hexagonal PtPb by DFT (r2SCAN) → unit-cell parameter a 4.316 Å, cell length c 5.526 Å, crystal density 14.98 g/cm^3, mean nearest-neighbour (NN) spacing 2.806 Å, mean nearest-neighbour (NN) distance of lead for a coordination number of 6 2.849 Å; vs measured: a = 4.258, c = 5.467 Å (anti-NiAs type, 298 K)